Simulation summary

LDA+U predicts that F6KU (R-3) has a net spin moment of 0.1 μB per atom. LDA gives Ni5Ti (Cmmm) a near-Fermi-level density of states (DOS, window half-width ≈ 0.2 eV) of 1.046 states/eV per atom. PBEsol predicts that MoSe6VW (P3m1) has a highest spin magnetic moment among all atomic sites of 0.000 μB. LDA predicts that Pd4Ni (R-3m) (no spin) (remark: doubtful: it includes the strain energy of another functional's geometry) has an E − E(FM start) of 37.22 meV per Ni atom.